Simulation summary

the reaction Rh(cod)(Cp)* → Rh(cyclo[CCHCHCHCH])(cod)* + H* on Rh(211) precovered with 7.3 CO per nm², 1.78 nm² cell, cod: 1,5-cyclooctadiene by rev-vdW-DF2 (remark: this method missed its lab check on clean surfaces' barriers) -> saddle-point energy with respect to the gaseous reactant -0.94 eV, change in apparent activation energy relative to the clean surface, both measured from the gas phase 1.76 eV
the reaction CH3CH(CH3)OH* → CH3CH(CH2)OH* + H* on Ru(0001) precovered with 1.3 dmpd per nm², 1.59 nm² cell, dmpd: 2,4-dimethylpentadienyl by optB88-vdW//rev-vdW-DF2 (remark: the same calculation in rev-vdW-DF2 missed its lab check on clean surfaces' barriers; any barrier to entering the layer is left out) -> saddle-point energy with respect to the gaseous reactant -0.05 eV
the reaction BH3* → BH2* + H* on Mo(321) precovered with 10.8 F per nm², 1.11 nm² cell by RPBE//rev-vdW-DF2 (remark: any barrier to entering the layer is left out) -> saddle-point energy with respect to the gaseous reactant -0.74 eV